First-principles data

Q: What does r2SCAN+rVV10 give for the reaction La(NH3)* + NH3(g) → La(NH3)2* at a top La atom (originally bonded to 8 Cl) on LaCl3(10-10) (1.96 nm² cell) (remark: not checked against measurements; a state may be metastable)?
A: The ΔE_uptake of the ligand is -0.61 eV.

Q: What does HSE06-D3(BJ)//r2SCAN+rVV10 give for the reaction Sc(HCOO)* + F* + HCOOH(g) → Sc(HCOO)2* + HF(g) at a top Sc atom (originally bonded to 5 F) on ScF3(100), fivefold site (simulation cell with a 1.62 nm² cross-section parallel to the surface) (remark: not checked against measurements; a state may be metastable)?
A: The ΔE_uptake of the ligand is -0.07 eV.

Q: What does HSE06-D3(BJ)//r2SCAN+rVV10 give for the reaction In(CH3)* + F* + Al(CH3)3(g) → In(CH3)2* + AlF(CH3)2(g) at a top In atom (originally bonded to 3 O and 3 F) on fluorinated bixbyite In2O3(111), F areal density 3.4 × 10¹⁴ cm⁻² (simulation cell with a 1.78 nm² cross-section parallel to the surface) (remark: not checked against measurements; a state may be metastable)?
A: The ΔE_uptake of the ligand is 0.88 eV.

Q: What does RPBE//r2SCAN+rVV10 give for the reaction Hf* + F* + C2H6(g) → Hf(C2H5)* + HF(g) at the added Hf atom (originally bonded to 6 F) on HfF4(100) with one added HfF4 unit (1.52 nm² cell) (remark: not checked against measurements)?
A: The ΔE_uptake of the ligand is 2.46 eV.

Task: estimate the HSE06-D3(BJ)//r2SCAN+rVV10 result for the reaction Hf(acnac)* + Hacnac(g) → Hf(acnac)2* + H* (on O) (acnac = 4-iminopent-2-en-2-olate) at a top Hf atom (originally bonded to 5 O) on amorphous HfO2 at zero adsorbate coverage (simulation cell with a 1.19 nm² cross-section parallel to the surface) (remark: not checked against measurements; a state may be metastable; one patch of a glass that a learned potential made).
Answer: ΔE_uptake of the ligand -0.88 eV

Q: What does ωB97M-V//r2SCAN+rVV10 give for the reaction Ni* + NH3(g) → Ni(NH3)* at a top Ni atom (originally bonded to 5 Cl) on NiCl2(10-14) (1.44 nm² cell) (remark: not checked against measurements)?
A: The ΔE_uptake of the ligand is -1.24 eV.

Task: estimate the HSE06-D3(BJ)//r2SCAN+rVV10 result for the reaction La(CO)* + CO(g) → La(CO)2* at a top La atom (originally bonded to 9 F) on LaF3(0001) facet (simulation cell with a 1.33 nm² cross-section parallel to the surface) (remark: not checked against measurements; a state may be metastable).
Answer: ΔE_uptake of the ligand 2.64 eV

Q: What does rev-vdW-DF2//r2SCAN+rVV10 give for the reaction Zn(CH3)* + F* + Al(CH3)3(g) → Zn(CH3)2* + AlF(CH3)2(g) at a top Zn atom (originally bonded to 5 F) on ZnF2(110) facet (simulation cell with a 1.65 nm² cross-section parallel to the surface) (remark: not checked against measurements; a state may be metastable)?
A: The ΔE_uptake of the ligand is 0.56 eV.

Task: estimate the HSE06-D3(BJ)//r2SCAN+rVV10 result for the reaction Al(hfac)2* + F* + Hhfac(g) → Al(hfac)3* + HF(g) at a top Al atom (originally bonded to 5 F) on alpha-AlF3 (01-12), 5-fold coordinated site (simulation cell with a 1.92 nm² cross-section parallel to the surface) (remark: not checked against measurements; a state may be metastable).
Answer: ΔE_uptake of the ligand 1.04 eV

Q: What does r2SCAN+rVV10 give for the reaction Co(CO)* + CO(g) → Co(CO)2* at a top Co atom (originally bonded to 5 Cl) on CoCl2(10-14) facet (simulation cell with a 1.49 nm² cross-section parallel to the surface) (remark: not checked against measurements; another spin state is close in energy)?
A: The ΔE_uptake of the ligand is -0.14 eV.

Q: What does RPBE//r2SCAN+rVV10 give for the reaction Ti* + CH3COOH(g) → Ti(CH3COO)* + H* (on O) at a top Ti atom (originally bonded to 5 O) on bare rutile TiO2(110) (1.15 nm² cell) (remark: not checked against measurements; sensitive to the slab's thickness)?
A: The ΔE_uptake of the ligand is -0.83 eV.

Q: What does rev-vdW-DF2//r2SCAN+rVV10 give for the reaction Si* + F* + HCOOH(g) → Si(HCOO)* + HF(g) at a top Si atom (originally bonded to 3 O and 1 F) on amorphous SiO2 film surface carrying 4.1 fluorine atoms per nm² (simulation cell with a 1.45 nm² cross-section parallel to the surface) (remark: not checked against measurements; a state may be metastable; one patch of a glass that a learned potential made)?
A: The ΔE_uptake of the ligand is 0.55 eV.

Task: estimate the ωB97M-V//r2SCAN+rVV10 result for the reaction Zn(OCH3)* + F* + CH3OH(g) → Zn(OCH3)2* + HF(g) at a top Zn atom (originally bonded to 4 F and 1 O) on fluorinated wurtzite ZnO(10-10), with 11.9 F per nm² (1.34 nm² cell) (remark: not checked against measurements; the surface is metastable, as it has a lower form).
Answer: ΔE_uptake of the ligand 0.05 eV

Q: What does RPBE//r2SCAN+rVV10 give for the reaction Al* + F* + SiH4(g) → AlH* + SiH3F(g) at a top Al atom (originally bonded to 3 F and 3 O) on fluorinated (0001)-oriented alpha-phase Al2O3, fluorine areal density 10.2×10¹⁴ cm⁻² (rebuilt surface geometry, in-plane cell area 1.37 nm²) (remark: not checked against measurements; a state may be metastable; the starting site has a lower form; the surface has many rebuilt forms, and lower ones may exist)?
A: The ΔE_uptake of the ligand is 0.56 eV.

Q: What does ωB97M-V//r2SCAN+rVV10 give for the reaction Hf(C2H5)* + F* + C2H6(g) → Hf(C2H5)2* + HF(g) at a top Hf atom (originally bonded to already come out onto the surface, 6.3 Å from its site, and has 6 F) on surface-fluorinated monoclinic HfO2(-111) (F coverage: 18.3 atoms/nm²) (rebuilt surface geometry, in-plane cell area 1.31 nm²) (remark: not checked against measurements; the surface has many rebuilt forms, and lower ones may exist; the surface is metastable, as it has a lower form)?
A: The ΔE_uptake of the ligand is 2.41 eV.

Q: What does r2SCAN+rVV10 give for the reaction Mn* + Cl* + CH4(g) → Mn(CH3)* + HCl(g) at a top Mn atom (originally bonded to 5 Cl) on MnCl2(10-14) facet (simulation cell with a 1.58 nm² cross-section parallel to the surface) (remark: not checked against measurements)?
A: The ΔE_uptake of the ligand is 2.71 eV.